{"formula": "LaCuF5", "sg": "#15", "xc": "r2SCAN+U", "number of electrons in occupied 5d states per La atom": 0.9, "barycentre of the filled part of the La 5d band referenced to the valence band edge Ev [eV]": -3.26, "number of electrons in occupied 4f states per La atom": 0.2, "barycentre of the filled part of the La 4f band referenced to the valence band edge Ev [eV]": -2.58, "number of electrons in occupied 3d states per Cu atom": 9.1, "barycentre of the filled part of the Cu 3d band referenced to the valence band edge Ev [eV]": -2.69}
{"formula": "Ni7Zn2Ga3", "sg": "Fmmm", "xc": "DFT (r2SCAN)", "number of electrons in occupied 3d states per Ni atom": 8.9, "EF-referenced center of mass of the occupied Ni 3d partial DOS [eV]": -2.03, "number of electrons in occupied 3d states per Zn atom": 9.9, "EF-referenced center of mass of the occupied Zn 3d partial DOS [eV]": -7.79, "number of electrons in occupied 4s states per Ga atom": 1.3, "EF-referenced center of mass of the occupied Ga 4s partial DOS [eV]": -7.77}
{"formula": "Cs3Au2Br", "sg": "#71", "xc": "DFT (r2SCAN)", "electron density-of-states effective mass [m0]": 0.89, "conduction band effective density of states Nc at 300 K [cm⁻³]": 2.1e+19, "energy offset of the second conduction band from the first [eV]": 0.44, "hole eff. mass [m0]": 1.3, "valence-band density-of-states effective mass [m0]": 2.6, "effective density of states in the valence band at 300 K [cm⁻³]": 1e+20}
{"formula": "TaFeAs", "sg": "#216", "xc": "DFT (r2SCAN)", "mean net atomic charge of Ta from Bader analysis [e]": 1.30, "mean net atomic charge of Fe from Bader analysis [e]": -0.54, "mean net atomic charge of As from Bader analysis [e]": -0.76}
{"formula": "NbGaSi", "sg": "Cmcm", "xc": "DFT (r2SCAN)", "product of resistivity and electron mean free path along the least favourable axis [×10⁻¹⁶ Ω m²]": 40.5}
{"formula": "CrSbS3", "sg": "#11", "xc": "r2SCAN+rVV10", "chromium electric field gradient (Vzz) [×10²¹ V/m²]": 1.05, "asymmetry parameter of the electric field gradient at Cr": 0.55, "abs(CQ) for Cr [MHz]": 3.81, "highest ν_NQR(Cr) [MHz]": 2.00, "antimony electric field gradient (Vzz) [×10²¹ V/m²]": -13.8, "asymmetry parameter of the electric field gradient at Sb": 0.34}
{"formula": "Na3CrTi2S6", "sg": "#12", "xc": "DFT (r2SCAN)", "plasma frequency ωp [eV]": 1.48, "root mean square (RMS) electron velocity on the Fermi surface [×10⁵ m/s]": 2.19, "ρ·λ [×10⁻¹⁶ Ω m²]": 51.9, "plasma frequency along the direction where it is lowest [eV]": 0.46, "largest intraband plasma frequency [eV]": 2.09, "figure of merit ρλ along the optimal transport axis [×10⁻¹⁶ Ω m²]": 26.7}
{"formula": "TaRhAu", "sg": "#44", "xc": "DFT (r2SCAN)", "second-order elastic constant C11 [GPa]": 251, "second-order elastic constant C12 [GPa]": 252, "second-order elastic constant C13 [GPa]": 140, "second-order elastic constant C22 [GPa]": 316, "second-order elastic constant C23 [GPa]": 177, "second-order elastic constant C33 [GPa]": 341}
{"formula": "Ca13Pd2", "sg": "#2", "xc": "DFT (r2SCAN)", "Ca-3d N(EF) per eV per Ca atom": 0.70, "Pd-4d N(EF) per eV per Pd atom": 0.034}
{"formula": "Li2VI4", "sg": "#65", "xc": "r2SCAN+U+rVV10", "maximum spin moment within an atomic sphere [Bohr magnetons]": 2.71}
{"formula": "Ca2MgRuO6", "sg": "C2/m", "xc": "DFT (r2SCAN)", "second-order elastic constant C46 [GPa]": 11.4}
{"formula": "C6H8F12N4Ta2", "sg": "#14", "xc": "r2SCAN+rVV10", "number of electrons in occupied 5d states per Ta atom": 2.0, "barycentre of the filled part of the Ta 5d band referenced to the valence band edge Ev [eV]": -5.65, "number of electrons in occupied 2p states per C atom": 2.8, "barycentre of the filled part of the C 2p band referenced to the valence band edge Ev [eV]": -5.21, "number of electrons in occupied 2p states per N atom": 3.4, "barycentre of the filled part of the N 2p band referenced to the valence band edge Ev [eV]": -6.77}
{"formula": "DyPt2Ge2", "sg": "#129", "xc": "DFT (r2SCAN)", "optical dielectric constant (real part, 633 nm)": -4.4, "imaginary part of the dielectric function at 633 nm": 14}
{"formula": "NbSi", "sg": "#198", "xc": "DFT (r2SCAN)", "lightness (L*)": 76, "redness (a*)": 2, "b* value": 4, "colour coordinate C* (CIELAB)": 5}
{"formula": "bowieite (Rh2S3)", "xc": "DFT (r2SCAN)", "c-axis hole mass mh,c [m0]": 0.45, "hole effective mass along the b axis [m0]": 0.93, "m*h,a [m0]": 1.8}
{"formula": "Rb3Y3SnSe8", "sg": "#166", "xc": "r2SCAN+rVV10", "mean net atomic charge of Rb from Bader analysis [e]": 0.80, "mean net atomic charge of Y from Bader analysis [e]": 1.98, "mean net atomic charge of Sn from Bader analysis [e]": 1.40, "mean net atomic charge of Se from Bader analysis [e]": -1.22}